Computed values

1. a-SiO2 surface at a coverage of 4.1 OH/nm², band of the O-H stretch of hydrogen-bonded OH bonded to Si (the lower in wavenumber of 2 such; one mode per cell) at the reacting site before the step O-H* + (O)2Hf(C5H5)(NMe2)* → (O)3Hf(C5H5)* + HNMe2 (earlier: HfCp(NMe2)3 binds at O-H and loses NMe2 as HNMe2, then the grafted group loses NMe2 as HNMe2 to another O-H), 1.5 nm² cell: PBEsol (remark: such values missed their lab check in r2SCAN+rVV10; one small patch, and a learned potential made the glass) band position (harmonic approximation) 3113 cm⁻¹